thermal CoSi₂ ALD on Si-terminated CoSi₂(111) with the β-diketonate precursor Co(acac)3 pulsed before the co-reactant SiH₄, doses: 10 Pa for 2 s then 100 Pa for 10 s, with 5 s purges, acac: acetylacetonate by a mean-field microkinetic model on rev-vdW-DF2 (worse than guessing on published processes) (remark: this model missed its lab check; growth from the precursor alone may be false; the model has no sink for the precursor's carbon, so any that stays limits growth; no growth of CoSi2, with solid SiO2 favoured; that may be false, as this functional puts deposition too far uphill) => net number of Co atoms deposited per unit area per cycle at 100 °C 0.00 atoms/nm², net number of Si atoms deposited per unit area per cycle at 100 °C 0.00 atoms/nm²